Calculated properties

Q: What does vdW-DF2 give for HBr on an otherwise clean W(110) surface (coverage 0.88 per nm², intact) (remark: at best metastable, as a reacted form is lower in r2SCAN+rVV10)?
A: The d_min(Br_ads-W_surf) is 3.12 Å.